Crystal, Symmetry, Functional, Result
rhombohedral Sr2Cu15Zn2 intermetallic, #166, DFT-r2SCAN, computed bandgap energy 0.00 eV
moncheite (PtTe2), -, "Meep, on r2SCAN+D4", extinction ratio of the wire grid at 365 nm 21.4 dB; WGP transmittance at 365 nm 66 %
tetragonal Hf2Zn3 intermetallic, #139, DFT-r2SCAN, "r2SCAN electron-phonon resistivity at room temperature in the lowest-resistivity direction 19.51 μΩ cm; ratio of the largest to the smallest principal resistivity calculated with r2SCAN 2.72; phonon contribution to the resistivity at 77 K (Ziman formula, r2SCAN meta-GGA) 4.81 μΩ cm; temperature coefficient of the phonon-limited resistivity at room temperature 0.348 % per K; Drude relaxation time at room temperature (r2SCAN) 8.7 fs; unscreened plasma frequency ωp from the r²SCAN functional 4.77 eV"
(101)-oriented monoclinic hafnium zirconium carbide HfZr4C4 surface, #12, DFT-r2SCAN, E_surf 1.93 J/m²